formula & system & method & remark & result \\
\hline
H-covered diamond(001)-2×1 & reaction CH3(g) + H* → CH4(g) (abstraction by a radical) at a surface C atom, periodic surface cell, 1.01 nm² & r2SCAN+rVV10 & this method missed its lab check on barriers & activation energy from the adsorbed state 0.43 eV; transition state energy with respect to the isolated reactants 0.31 eV; E$_a$,rev (from adsorbed products) 0.56 eV; max(E$_j$ − E$_i$) over all states i and later states j of the reaction path, including the desorbed state 0.43 eV \\
gas-phase reaction SiF3(NHiPr) → SiF3 + NHiPr & - & a collision-limit estimate on ωB97M-V//PBE0-D3(BJ) & not checked against measurements & upper limit of log10 k∞ (k∞ in s⁻¹) at 200 °C -33.4; upper limit of log10 k∞ (k∞ in s⁻¹) at 300 °C -24.1; upper limit of log10 k∞ (k∞ in s⁻¹) at 400 °C -17.6 \\
otherwise hydrogen-covered (0001) face of 4H-SiC with bilayer steps & reaction C2H2(g) → C2H2* (addition to dangling bonds; one C atom bonds to each site) at an atom of a step's edge and a top atom bonded to it (bare C and bare Si), periodic surface cell, 2.62 nm² & ωB97M-V//r2SCAN+rVV10 & not checked against measurements & adsorption energy prior to reaction, negative for binding -0.68 eV; energy of reaction, from isolated reactants to product -2.97 eV \\
H adatom on freestanding monolayer 1T-SnS$_2$ & - & r2SCAN+rVV10 & such values missed their lab check & trap level E$_t$ − E$_v$ (+/0) 1.49 eV; trap depth E$_c$ − E$_t$ (+/0) 0.46 eV; ε(+1/0) vs. vacuum -5.62 eV; trap level E$_t$ − E$_v$ (0/-) 2.05 eV; trap depth E$_c$ − E$_t$ (0/-) -0.09 eV; ε(0/-1) vs. vacuum -5.07 eV \\
OH-terminated a-InGaZnO$_4$ with 5.2 HF/nm² adsorbed (rearranged structure) & removal of one surface atom as H2O(g), 1.16 nm^2 surface supercell & r2SCAN+rVV10 & not checked against measurements; a rebuilt layer, which a real surface needn't reach; an upper bound; one patch of a glass that a learned potential made & energy of removal at the most favourable site found, using surface ligands where any are needed 1.15 eV \\
dissociation of adsorbed CH$_3$NH into CH$_2$NH* and H* on Al-terminated Al$_3$Ta(110) & - & optB88-vdW//rev-vdW-DF2 & not checked against measurements & ΔE$_r$ (each adsorbed species calculated separately) 1.20 eV \\
polar orthorhombic (Pca21) HfO2 with Y on 18.8% of the cation sites and compensating vacancies on 4.69% of the O sites & stress-free, one quasi-random Hf26Y6O61 cell & r2SCAN & not checked against measurements; the polar phase is strongly distorted & K$_{VRH}$ 207 GPa; VRH shear modulus 91 GPa \\
amorphous Si$_3$N$_4$, surface groups: 4.3 NH$_2$/nm² + 4.3 NH/nm² & reaction Mo(MeCp)(CO)2(NO) → Mo(MeCp)(CO)(NO)* + CO (Mo(MeCp)(CO)2(NO) = dicarbonyl(methylcyclopentadienyl)(nitrosyl)molybdenum), 10 Pa gas pressure, 1.16 nm² cell & transition-state theory on rev-vdW-DF2//r2SCAN+rVV10 & not checked against measurements; its edge-sharing tetrahedra may be unusually reactive; one patch of a glass that a learned potential made; the slab has a lower form & E$_A$ (Arrhenius) for volatile product desorption at 250 °C 0.08 eV; log10 k$_{des}$ (k$_{des}$ in s⁻¹) for the gaseous product at 250 °C 13.0 \\